Simulation summary

Calculations on NaZnSb (space group P4/nmm) (under -1.5% of biaxial strain in the (001) plane) with LDA yield a N(E) within ~0.4 eV of EF of 0.115 states/eV per atom. Calculations on a neutral Nb interstitial (Nb_i) in YNbO4 (space group No. 13) (supercell of 24 atoms) with PBEsol yield a total magnetization of the cell of 0.989 μB and a maximum local spin moment of 0.234 μB. With HSE06, we obtain for BeCdSi2P4 (space group No. 82) a cell volume per atom of 18.8 Å³ per atom. With HSE03, we obtain for the Ru4FeGa5 (1 1 0) surface (space group No. 123) (film thickness 8.4 Å) (remark: doubtful: it includes the strain energy of another functional's geometry) a surface energy per unit area of 1.59 J/m^2. Calculations on Sr3CaS4 (space group No. 123) with PBEsol (remark: doubtful) yield an electron effective mass of 0.40 mₑ. Calculations on CaNbRh (space group P4/nmm) with r2SCAN yield a N(E) within ~0.4 eV of EF of 0.666 states/eV per atom. With PBEsol, we obtain for the MgCu2SiS2Se2 (1 1 0) surface (space group No. 42) (film thickness 8.3 Å) a calculated electronic band gap of 0.81 eV. Calculations on Sn2S3Se (space group No. 2) with HSE06+D3 yield a lattice constant a of 6.634 Å, a b lattice parameter of 7.376 Å, a unit-cell parameter c of 7.377 Å, a calculated density of 4.634 g cm⁻³, a mean NN distance of 2.580 Å and an average layer-to-layer distance of 6.273 Å.